Task: estimate the HSE06 result for Sn_Al (site 3 of 3) in Ca-Ag-Al compound Ca2Ag4Al5 in Fmmm (1 out of 15).
Answer: D(E) averaged from about 0.4 eV below to about 0.4 eV above E_F 0.272 states/eV per atom

Q: What does r2SCAN give for the Sc-Mn-Fe compound Sc2Mn3Fe in P6_3/mmc?
A: The D(E) averaged from about 0.4 eV below to about 0.4 eV above E_F is 0.905 states/eV per atom, the near-E_F spin polarization is 0.68 % and the maximum local spin moment is 2.039 Bohr magnetons.

Q: What does r2SCAN give for neutral Cu_Te (next to 2 Co and 2 Cu) in cobalt copper telluride (Co3Cu3Te8) in R-3m (28-site supercell)?
A: The D(E) averaged from about 0.4 eV below to about 0.4 eV above E_F is 0.424 states/eV per atom.

Task: estimate the PBEsol result for Ni7RhPd2 in C2.
Answer: D(E) averaged from about 0.4 eV below to about 0.4 eV above E_F 1.481 states/eV per atom, near-E_F spin polarization -52.33 %, maximum local spin moment 0.801 Bohr magnetons and mixing enthalpy with respect to Immm Rh4Pd and Immm Ni4Pd 1.198 meV atom⁻¹

Task: estimate the r2SCAN result for titanium niobium germanide (TiNb5Ge2) in Amm2.
Answer: D(E) averaged from about 0.4 eV below to about 0.4 eV above E_F 0.699 states/eV per atom and mixing enthalpy with respect to Cmcm Ti3Ge and Cmcm Nb3Ge 28.93 meV atom⁻¹

Q: What does r²SCAN+SOC give for the Mo-Rh-Sn compound MoRh6Sn in P4/mmm?
A: The D(E) averaged from about 0.4 eV below to about 0.4 eV above E_F is 0.669 states/eV per atom.

Task: estimate the PBEsol result for Sb_Bi in Ca-Sc-Bi compound CaScBi2 in R-3m (1 out of 14).
Answer: D(E) averaged from about 0.4 eV below to about 0.4 eV above E_F 0.580 states/eV per atom

Q: What does r2SCAN give for Na_Ag in 2H-elemental silver (1 out of 36)?
A: The D(E) averaged from about 0.4 eV below to about 0.4 eV above E_F is 0.262 states/eV per atom.

Task: estimate the HSE06+D3(BJ) result for a neutral W vacancy (next to 1 S and 5 Se) in TaW3S3Se5 in Pm (24-atom cell).
Answer: D(E) averaged from about 0.4 eV below to about 0.4 eV above E_F 0.251 states/eV per atom

Task: estimate the HSE06 result for the La-Rh-Co-Au compound La6Rh2CoAu in R3.
Answer: D(E) averaged from about 0.4 eV below to about 0.4 eV above E_F 0.660 states/eV per atom

Q: What does r²SCAN+rVV10 give for scandium aluminum nitride (Sc6Al2N) in Fm-3m?
A: The D(E) averaged from about 0.4 eV below to about 0.4 eV above E_F is 0.821 states/eV per atom.

Task: estimate the r2SCAN result for neutral V_Sr in strontium iridium palladium oxide (Sr2IrPdO6) in P-1 (30-site supercell).
Answer: D(E) averaged from about 0.4 eV below to about 0.4 eV above E_F 0.347 states/eV per atom, near-E_F spin polarization 51.99 %, total magnetization of the cell 6.985 Bohr magnetons and maximum local spin moment 0.992 Bohr magnetons